DFT results

r²SCAN run on SnSi4Ge4C [Cm] (remark: doubtful: two programs disagree under PBEsol) finished: energy of mixing from SnSi8C and SnGe8C in the Cm structure = -20.53 meV/atom